Calculated properties

Compound	Symmetry	Case	Theory	Mean α_L (300–800 K) from uMLIP molecular dynamics [×10⁻⁶ K⁻¹]
Al2Ba3Si3	P-62m	temperature: 800	PET-MAD, by classical dynamics	13.9